DFT results

crystal & symmetry & system & method & remark & result \\
\hline
bixbyite diindium trioxide & No. 206 & manganese dopant on an indium site (Mn(In)), In site surrounded by 6 O atoms averaging 2.18 Å away, m_tot(q = +1) = 3 μB, m_tot(q = 0) = 4 μB, q = 0 not in its ground-state configuration & r2SCAN + one-dimensional multiphonon theory with HSE06 coupling & one charge would lose its carrier to a band; the host also self-traps holes; such values missed their lab check badly, and real capture can be far faster & hole capture cross section by direct multiphonon emission at 300 K for the defect in charge state 0 3.4e-17 cm² \\
m-hafnium(IV) oxide & - & vacancy–vacancy defect pair (V(O)–V(Hf)), O site surrounded by 3 Hf atoms averaging 2.08 Å away, m_tot(q = 0) = 0 μB, m_tot(q = -1) = 1 μB, q = 0 not in its ground-state configuration & DD-r2SCAN + one-dimensional multiphonon theory with HSE06 coupling & a lower electronic state was found; one charge is never the lowest (negative U); the carrier changes its orbital on the way; one vibration describes it poorly; the host also self-traps holes; other routes probably dominate; such values missed their lab check badly, and real capture can be far faster & hole capture cross section by direct multiphonon emission at 300 K for the defect in charge state -1 1.3e-23 cm² \\
β-gallium sesquioxide & - & selenium dopant on an oxygen site (Se(O)), O site, CN = 3 (Ga), d_avg = 1.91 Å, M = 1 μB (q = +1), 0 μB (q = 0) & DD-r2SCAN + one-dimensional multiphonon theory with HSE06 coupling & one charge is never the lowest (negative U); the host also self-traps holes; from an extrapolated curve; such values missed their lab check badly, and real capture can be far faster & hole capture cross section by direct multiphonon emission at 300 K for the defect in charge state 0 2.5e-18 cm² \\
elemental silicon-I & - & zinc–selenium defect pair (Zn(Si)–Se(Si)), total magnetic moment 1 μB for q = +1 and 0 μB for q = 0 & HSE06 + one-dimensional multiphonon theory & from an extrapolated curve; such values missed their lab check badly, and real capture can be far faster & hole capture cross section by direct multiphonon emission at 300 K for the defect in charge state 0 1.5e-14 cm²; hole capture cross section by direct multiphonon emission at 150 K for the defect in charge state 0 2e-14 cm²; hole capture cross section by direct multiphonon emission at 450 K for the defect in charge state 0 1.2e-14 cm²; direct multiphonon rate coefficient for hole capture at T = 300 K into the defect with initial charge q = 0 2.3e-07 cm³/s; activation energy of the hole capture cross section near 300 K for charge state 0 -0.01 eV \\
3C-carborundum & - & platinum dopant on a silicon site (Pt(Si)), total magnetic moment 0 μB for q = +2 and 1 μB for q = +1 & r2SCAN + one-dimensional multiphonon theory with HSE06 coupling & the same atoms are lower as another defect; the carrier changes its orbital on the way; such values missed their lab check badly, and real capture can be far faster & hole capture cross section by direct multiphonon emission at 300 K for the defect in charge state +1 2.1e-18 cm² \\
rutile titanium(IV) oxide & - & chromium dopant on a titanium site (Cr(Ti)), total magnetic moment 0 μB for q = +2 and 1 μB for q = +1 & r2SCAN + one-dimensional multiphonon theory with HSE06 coupling & a lower electronic state was found; depends on the cell's size; the host also self-traps holes; other routes probably dominate; such values missed their lab check badly, and real capture can be far faster & hole capture cross section by direct multiphonon emission at 300 K for the defect in charge state +1 1.5e-19 cm² \\
wurtzite gallium mononitride & No. 186 & calcium–beryllium defect pair (Ca(Ga)–Be(Ga)), total magnetic moment 1 μB for q = -1 and 0 μB for q = -2 & DD-r2SCAN + one-dimensional multiphonon theory with HSE06 coupling & the pair isn't bound at some charges; from an extrapolated curve; other routes probably dominate; such values missed their lab check badly, and real capture can be far faster & hole capture cross section by direct multiphonon emission at 300 K for the defect in charge state -2 4.8e-17 cm² \\
rutile tin(IV) oxide & No. 136 & vanadium dopant on a tin site, total magnetic moment 0 μB for q = +1 and 1 μB for q = 0 & r2SCAN + one-dimensional multiphonon theory with HSE06 coupling & other routes probably dominate; depends on where the coupling is taken; such values missed their lab check badly, and real capture can be far faster & electron capture cross section by direct multiphonon emission at 300 K for the defect in charge state +1 2.1e-16 cm² \\
zinc-blende gallium monophosphide & No. 216 & gallium on the phosphorus site (Ga(P)), total magnetic moment 2 μB for q = 0 and 1 μB for q = -1 & HSE06 + one-dimensional multiphonon theory & the spin is unsure; the carrier changes its orbital on the way; from an extrapolated curve; other routes probably dominate; such values missed their lab check badly, and real capture can be far faster & hole capture cross section by direct multiphonon emission at 300 K for the defect in charge state -1 1.7e-18 cm²; hole capture cross section by direct multiphonon emission at 150 K for the defect in charge state -1 5.5e-20 cm²; hole capture cross section by direct multiphonon emission at 450 K for the defect in charge state -1 1.9e-17 cm²; direct multiphonon rate coefficient for hole capture at T = 300 K into the defect with initial charge q = -1 2.5e-11 cm³/s; activation energy of the hole capture cross section near 300 K for charge state -1 0.15 eV \\
monoclinic ZrO2 & P21/c & Pb on Zr's site, net spin 1 μB at charge -1 and 0 μB at charge -2 & r2SCAN + one-dimensional multiphonon theory with HSE06 coupling & one charge is never the lowest (negative U); the host also self-traps holes; other routes probably dominate; depends on where the coupling is taken; such values missed their lab check badly, and real capture can be far faster & hole capture cross section by direct multiphonon emission at 300 K for the defect in charge state -2 3.8e-20 cm² \\
hexagonal La2O3 & P-3m1 & Co on La's site, net spin 2 μB at charge -2 and 1 μB at charge -3 & DD-r2SCAN + one-dimensional multiphonon theory with HSE06 coupling & it has rearranged away from the named sites; a lower electronic state was found; a real capture probably passes through an excited state; other routes probably dominate; such values missed their lab check badly, and real capture can be far faster & electron capture cross section by direct multiphonon emission at 300 K for the defect in charge state -2 1.4e-20 cm² \\
beta-Si3N4 & P63/m & interstitial H next to interstitial H, net spin 0 μB at charge +2 and 1 μB at charge +1 & HISS + one-dimensional multiphonon theory with HSE06 coupling & one charge is never the lowest (negative U); the pair isn't bound at some charges; one vibration describes it poorly; from an extrapolated curve; other routes probably dominate; such values missed their lab check badly, and real capture can be far faster & electron capture cross section by direct multiphonon emission at 300 K for the defect in charge state +2 5.5e-15 cm² \\
wurtzite zinc monoxide & No. 186 & vacancy–sulfur defect pair (V(O)–S(O)), total magnetic moment 1 μB for q = +1 and 0 μB for q = 0 & DD-r2SCAN + one-dimensional multiphonon theory with HSE06 coupling & one charge is never the lowest (negative U); other routes probably dominate; such values missed their lab check badly, and real capture can be far faster & hole capture cross section by direct multiphonon emission at 300 K for the defect in charge state 0 2.5e-19 cm² \\
zircon-type ZrSiO4 & - & phosphorus dopant on a silicon site (P(Si)), total magnetic moment 0 μB for q = +1 and 1 μB for q = 0 & HISS + one-dimensional multiphonon theory with HSE06 coupling & one charge is never the lowest (negative U); the carrier changes its orbital on the way; from an extrapolated curve; near or past the s-wave limit, so it only shows fast capture; such values missed their lab check badly, and real capture can be far faster & electron capture cross section by direct multiphonon emission at 300 K for the defect in charge state +1 3.5e-13 cm² \\
α-aluminum(III) oxide & No. 167 & silicon dopant on an aluminum site (Si(Al)), spin-polarized, total moment 1 μB at charge state 0 and 0 μB at charge state -1, not the lowest-energy structure but a metastable one at charge state -1 & DD-r2SCAN + one-dimensional multiphonon theory with HSE06 coupling & one charge is never the lowest (negative U); near or past the s-wave limit, so it only shows fast capture; such values missed their lab check badly, and real capture can be far faster & electron capture cross section by direct multiphonon emission at 300 K for the defect in charge state 0 1.6e-13 cm² \\
zinc-blende cadmium(II) telluride & - & osmium dopant on a cadmium site (Os(Cd)), total magnetic moment 0 μB for q = +2 and 1 μB for q = +1 & r2SCAN + one-dimensional multiphonon theory with HSE06 coupling & from an extrapolated curve; other routes probably dominate; such values missed their lab check badly, and real capture can be far faster & electron capture cross section by direct multiphonon emission at 300 K for the defect in charge state +2 3.4e-22 cm² \\
HfZrO4 & Pc & N on O's site, on the O site with 2 Hf + 2 Zr neighbours at a mean 2.19 Å, net spin 1 μB at charge +4 and 0 μB at charge +3 & r2SCAN + one-dimensional multiphonon theory with HSE06 coupling & it has rearranged away from the named sites; one charge is never the lowest (negative U); the host also self-traps holes; the repulsion is overstated; such values missed their lab check badly, and real capture can be far faster & hole capture cross section by direct multiphonon emission at 300 K for the defect in charge state +3 1.8e-21 cm² \\
zinc-blende gallium monoarsenide & No. 216 & vacancy–beryllium defect pair (V(Ga)–Be(Ga)), total magnetic moment 2 μB for q = -2 and 1 μB for q = -3 & DD-r2SCAN + one-dimensional multiphonon theory with HSE06 coupling & the pair isn't bound at some charges; from an extrapolated curve; other routes probably dominate; such values missed their lab check badly, and real capture can be far faster & electron capture cross section by direct multiphonon emission at 300 K for the defect in charge state -2 2.1e-20 cm²; hole capture cross section by direct multiphonon emission at 300 K for the defect in charge state -3 5e-22 cm² \\
InGaZnO4 (indium gallium zinc oxide) & No. 10 & vacancy–magnesium defect pair (V(Zn)–Mg(Zn)), ordered cation arrangement, net magnetization 1 μB (q = +1), 0 μB (q = 0) & r2SCAN + one-dimensional multiphonon theory with HSE06 coupling & one charge is never the lowest (negative U); the spin is unsure; from an extrapolated curve; other routes probably dominate; such values missed their lab check badly, and real capture can be far faster & electron capture cross section by direct multiphonon emission at 300 K for the defect in charge state +1 3.5e-15 cm² \\
wurtzite aluminium nitride & No. 186 & phosphorus dopant on an aluminum site (P(Al)), spin-polarized, total moment 1 μB at charge state +1 and 0 μB at charge state 0, not the lowest-energy structure but a metastable one at charge state 0 & HISS + one-dimensional multiphonon theory with HSE06 coupling & one charge is never the lowest (negative U); one vibration describes it poorly; such values missed their lab check badly, and real capture can be far faster & electron capture cross section by direct multiphonon emission at 300 K for the defect in charge state +1 1.1e-13 cm² \\